{"formula": "low-density a-InGaZnO4 model with ρ = 4.75 g·cm⁻³", "case": "In atom (bonded to 5 O at 2.04 to 2.27 Å), pristine, quenched model 3", "xc": "HSE06 on r2SCAN geometries", "remark": "such values missed their lab check, which had only other elements; a learned potential made the glass", "quadrupole coupling C_Q of ¹¹⁵In [MHz]": -146}